(diisopropylamino)silane adsorbed on a full inhibitor layer of aniline (bound by aniline → C6H6N* + ½ H2; 2.7 per nm²), less one molecule per cell, on clean (110) facet of W (1.48 nm² cell) was studied in r2SCAN+rVV10, where its d(Si_ads–W_surf), shortest equals 2.48 Å, its precursor Si height relative to the top of the undisturbed layer (highest heavy atom) equals -0.5 Å and its net QTAIM (Bader) charge of the adsorbed species equals -0.83 e.